Simulation summary

Crystal  Space group  System  Theory  Remark  Result  experiment
Ga3AlN4  Cm  (010) surface, 8.0 Å film  PBE  -  computed bandgap 1.81 eV  Al0.25Ga0.75N (alloy): optical gap = 4.2 eV (film, nanostructure, 10 K, approximate absorption edge, waveguide layer in GaN quantum dot heterostructure, photoluminescence excitation)
In6P3SbAs2  P31m  -  MACE-MPA-0+D3(BJ) (machine-learned potential)  -  volume per atom 28.1 Å³/atom  -
InAlO3  P63/mmc  neutral In vacancy, 30-atom cell  PBE+D3(BJ)  -  net μ_spin per cell 3 μB; largest atomic spin magnetic moment 0.200 μB  -
In3AlP3Sb  Aem2  -  LDA  doubtful: it includes the strain energy of another functional's geometry  ΔEf -0.23 eV per atom  -